Calculated properties

We ran transition-state theory on r2SCAN+rVV10 with RPBE's prefactor on a single Cu adatom on the Co(0001) surface alloy with 25 at.% In in the outermost layer (remark: not checked against measurements; the added element's arrangement is assumed) and found that its per-path rate constant for hopping in the lowest-barrier direction at 25 °C is 2400 s⁻¹, its per-path rate constant for hopping in the lowest-barrier direction at 100 °C is 150000 s⁻¹, its per-path rate constant for hopping in the lowest-barrier direction at 250 °C is 1.8e+07 s⁻¹ and its per-path rate constant for hopping in the lowest-barrier direction at 400 °C is 2.4e+08 s⁻¹. When a single Al adatom on monolayer MoS2 under 1.5% of biaxial tension is calculated with transition-state theory on r2SCAN+rVV10 (remark: this method missed its lab check on barriers; may depend on the cell and k-mesh), the per-path rate constant for hopping in the lowest-barrier direction at 25 °C is 9.1e+07 s⁻¹, the per-path rate constant for hopping in the lowest-barrier direction at 100 °C is 8e+08 s⁻¹, the per-path rate constant for hopping in the lowest-barrier direction at 250 °C is 9.4e+09 s⁻¹ and the per-path rate constant for hopping in the lowest-barrier direction at 400 °C is 3.7e+10 s⁻¹. When an isolated Mo adatom on Cu(111) under 1.5% biaxial compressive strain is calculated with transition-state theory on r2SCAN+rVV10 (remark: not checked against measurements; only a scale, as the barrier is under 3 kT), the per-path rate constant for hopping in the lowest-barrier direction at 25 °C is 5.6e+11 s⁻¹, the per-path rate constant for hopping in the lowest-barrier direction at 100 °C is 6.5e+11 s⁻¹, the per-path rate constant for hopping in the lowest-barrier direction at 250 °C is 7.7e+11 s⁻¹ and the per-path rate constant for hopping in the lowest-barrier direction at 400 °C is 8.5e+11 s⁻¹. When a single Ru adatom on one layer of pseudomorphic Ag on Pt(111) is calculated with transition-state theory on r2SCAN+rVV10 with PBEsol's prefactor (remark: not checked against measurements; the slab's magnetism may be an artefact; the added element's arrangement is assumed; only a scale, as the barrier is under 3 kT), the per-path rate constant for hopping in the lowest-barrier direction at 25 °C is 2.5e+11 s⁻¹, the per-path rate constant for hopping in the lowest-barrier direction at 100 °C is 3.8e+11 s⁻¹, the per-path rate constant for hopping in the lowest-barrier direction at 250 °C is 6e+11 s⁻¹ and the per-path rate constant for hopping in the lowest-barrier direction at 400 °C is 7.7e+11 s⁻¹.